DFT results

We ran harmonic transition-state theory on r²SCAN+rVV10//rev-vdW-DF2 on *AlHCl₂ → *AlCl₂ + *H over Mo(110) (remark: the same calculation in rev-vdW-DF2 missed its lab check on barriers) and found that its 200 °C forward rate constant, log10(k/s⁻¹) is 12.3, its 300 °C forward rate constant, log10(k/s⁻¹) is 12.5, its 400 °C forward rate constant, log10(k/s⁻¹) is 12.7, its base-10 logarithm of the per-site reverse rate constant in s⁻¹ at 300 °C and unit coverages is 11.0 and its base-10 logarithm of the reactive sticking coefficient at 300 °C is 0.0. We ran harmonic transition-state theory on rev-vdW-DF2 on *CCHCH₂CHCCH₂CH₂CHO → *CCHCH₂CCCH₂CH₂CHO + *H over Ru(0001) (remark: this method missed its lab check on barriers) and found that its 200 °C forward rate constant, log10(k/s⁻¹) is 12.5, its 300 °C forward rate constant, log10(k/s⁻¹) is 12.7, its 400 °C forward rate constant, log10(k/s⁻¹) is 12.8 and its base-10 logarithm of the per-site reverse rate constant in s⁻¹ at 300 °C and unit coverages is 5.9.